Crystal, System, Theory, Remark, ΔEB(Si 2p) relative to the same atom in the defect-free system [eV], Initial-state contribution to the Si 2p core-level shift relative to the same atom without the defect [eV], Final-state contribution to the Si 2p core-level shift relative to the same atom without the defect [eV]
SiO2 film on (11-20)-oriented 4H-SiC, Si atom (bonded to 3 O at 1.62 to 1.63 Å and 1 Si at 2.35 Å; 1.3 Å from the defect's centre; 5.1 Å into the amorphous SiO2 from the interface) at an O vacancy (charge 0; 4.4 Å into the amorphous SiO2 from the interface) in a stack, PBEsol ΔSCF on HSE06 geometries, atoms' shifts narrowly missed their lab check; one small model of the interface; the frozen core made Si's shifts 12% too large in test molecules, -0.45, -0.04, -0.41